Simulation summary

crystal & symmetry & case & theory & remark & result \\
\hline
CrF6 & R-3 & - & HSE06 & - & computed band gap 3.39 eV \\
orthorhombic yttrium orthoaluminate & - & (100) plane strained biaxially by +3%, remaining dimensions unchanged & HSE06 & - & computed smallest direct gap 7.106 eV \\
WGa$_{12}$ & Im$\bar{3}$, #204 & - & PET-OMat-S (machine-learned potential) & - & polycrystalline longitudinal sound velocity 3.371 km/s; isotropic aggregate V$_S$ 1.821 km/s; θ$_D$ from the mean sound velocity 232.1 K \\
U$_3$Si$_2$C$_2$ & I4/mmm, #139 & - & GGA-PBEsol & - & mean atomic volume 15.3 Å³ per atom \\
PdCo$_2$Sn$_4$ & C2/m, #12 & +1.6% equibiaxial strain in (100) & HSE06 & - & computed band gap 0.00 eV \\
Fe6AlSn & P4/mmm & - & PBEsol+DMFT & - & largest long-lived d-shell local moment in the paramagnetic state 2.399 μ_B; maximum equal-time d-shell moment 2.649 μ_B \\
Ag$_5$Cu$_3$ & Amm2, #38 & - & PET-OMAD-S (machine-learned potential) & without LO-TO splitting & highest Γ-point phonon frequency 217 cm^-1 \\
FeCo$_3$Ni$_3$ & R3m, #160 & - & r²SCAN & - & computed band gap 0.00 eV \\